Calculated properties

- Ir (Fm-3m, no. 225), under [110] uniaxial compressive stress: RPBE (remark: not checked against measurements; in r2SCAN an instability sets in before the peak) ideal compressive strength (first maximum of the true stress) 176.0 GPa, engineering compression strain ε_peak corresponding to the peak stress 17.5 %